Computed values

Formula & Space group & Case & Theory & Remark & Mean electronic relative permittivity & Long-wavelength refractive index (mean over directions) \\
\hline
AuYSrSTe2 & Cmcm & fixed SrLaAuSTe2 cell & r²SCAN & doubtful & 8.138 & 2.853 \\